{"compound": "Ac2ZnSn", "space_group": "Fm-3m", "system": "-0.5% biaxial strain in the (001) plane", "method": "DFT-LDA", "average DOS within approximately ±0.2 eV of the Fermi level [states/eV per atom]": 0.857, "average electron speed at the Fermi level [10⁵ m/s]": 3.693, "strain energy per atom [meV per atom]": 0.218, "mean in-plane stress σ_∥ (positive = tensile) [GPa]": -0.215}
{"compound": "In2SeS", "space_group": "R3m", "method": "SCAN", "remark": "doubtful: it includes the strain energy of another functional's geometry", "formation energy per atom [eV atom⁻¹]": -0.65}
{"compound": "Pb2MoO5", "space_group": "C2/m", "system": "-2% uniaxial strain along [010]", "method": "r2SCAN meta-GGA", "m_h* (harmonic average over directions) [m₀]": 1.813, "strain energy per atom [meV per atom]": 1.635, "uniaxial stress σ (positive in tension) [GPa]": -1.349}
{"compound": "Mn2Fe3", "space_group": "C2/m, monoclinic", "method": "DFT (PBE)", "electronic density of states at the Fermi level N(E_F) [states/eV per atom]": 1.436, "spin polarization around the Fermi energy [%]": 62.31, "maximum spin magnetic moment on a single atom [Bohr magnetons]": 2.097}
{"compound": "YSc3AlN5", "space_group": "Imm2", "system": "+2.4% biaxial strain in the (010) plane, other dimensions held", "method": "DFT (PBEsol)", "strain energy per atom [meV per atom]": 19.00, "mean in-plane stress σ_∥ (positive = tensile) [GPa]": 10.72}
{"compound": "HfTi2GeO8", "space_group": "Pm, monoclinic", "method": "HSE06 hybrid DFT", "computed minimum direct band gap [eV]": 5.244}
{"compound": "AuNiPdGe", "space_group": "P3m1, trigonal", "method": "LAK", "average DOS within approximately ±0.2 eV of the Fermi level [states/eV per atom]": 0.510}
{"compound": "ordered LiCl0.5Br0.5", "space_group": "P3m1, trigonal", "method": "optB88-vdW", "volume [Å³ per atom]": 22.7}
{"compound": "AlB2N3", "space_group": "R32, rhombohedral", "system": "under 2 GPa", "method": "rVV10", "m_h* (harmonic average over directions) [m₀]": 0.891}
{"compound": "hexagonal diamond Si", "space_group": "P63/mmc", "method": "PET-MAD-S 1.6 (machine-learned potential)", "elastic constant C44 [GPa]": 45.99}
{"compound": "TaNbTe5", "space_group": "Pm, monoclinic", "method": "DFT (PBE)", "average DOS within approximately ±0.2 eV of the Fermi level [states/eV per atom]": 0.767}
{"compound": "CuAg2TeS3I", "space_group": "Cm, monoclinic", "method": "mBJ", "m_h* (harmonic average over directions) [m₀]": 0.943}
{"compound": "HfSi4C5", "space_group": "R3m, rhombohedral", "method": "PET-OMat-S (machine-learned potential)", "elastic constant C11 [GPa]": 378.6, "elastic constant C12 [GPa]": 99.27, "elastic constant C13 [GPa]": 62.48, "elastic constant C33 [GPa]": 455.7, "elastic constant C44 [GPa]": -35.83}
{"compound": "ordered Sn0.5Ge0.5O", "space_group": "P4/nmm, tetragonal", "method": "rVV10", "elastic constant C33 [GPa]": 38.71, "elastic constant C44 [GPa]": 21.88, "Poisson's ratio (Hill)": 0.298}
{"compound": "Co2NiSn2S2", "space_group": "C2/m, monoclinic", "system": "-1.5% biaxial strain parallel to (001)", "method": "MACE-MPA-0 (machine-learned potential)", "strain energy per atom [meV per atom]": 4.295, "mean in-plane stress σ_∥ (positive = tensile) [GPa]": -3.008}
{"compound": "GeC5", "space_group": "P3m1, trigonal", "system": "-1.2% biaxial strain parallel to (0001)", "method": "DFT (PBEsol)", "m_h* (harmonic average over directions) [m₀]": 0.478, "strain energy per atom [meV per atom]": 5.171, "mean in-plane stress σ_∥ (positive = tensile) [GPa]": -9.084}
{"compound": "hcp niobium metal", "space_group": "P6_3/mmc, hexagonal", "method": "DFT (PBE)", "average DOS within approximately ±0.2 eV of the Fermi level [states/eV per atom]": 1.397, "average electron speed at the Fermi level [10⁵ m/s]": 4.858}
{"compound": "In2GaSb3", "space_group": "I-4m2, tetragonal", "method": "PW91", "computed electronic band gap [eV]": 0.00}
{"compound": "ordered Sn0.375Si0.125Ge0.5", "space_group": "Cm, monoclinic", "system": "ε_[010] = -1.5%, uniaxial", "method": "DFT (PBEsol)", "volume [Å³ per atom]": 26.6}
{"compound": "TiNb2TaSi4", "space_group": "Pmm2, orthorhombic", "method": "PET-MAD-S 1.6 (machine-learned potential)", "minimum optical phonon frequency ω_min at the Γ point (imaginary modes negative) [cm⁻¹]": -85.00}
{"compound": "Cs2SnF6 (cesium hexafluorostannate(IV))", "space_group": "Fm-3m, cubic", "method": "PET-MAD-S 1.6+D3(BJ) (machine-learned potential)", "volume [Å³ per atom]": 20.8}
{"compound": "CdSnO2", "space_group": "P4mm, tetragonal", "method": "vdW-DF", "volume [Å³ per atom]": 20.2}
{"compound": "HfBiCl", "system": "sheet", "method": "PW91", "workfunction [eV]": 3.98}
{"compound": "ordered Ga0.5Al1.5O3", "space_group": "R-3, rhombohedral", "system": "R-3 site ordering, fraction of unlike pairs = 12%", "method": "MACE-MPA-0+D3(BJ) (machine-learned potential)", "volume [Å³ per atom]": 8.9}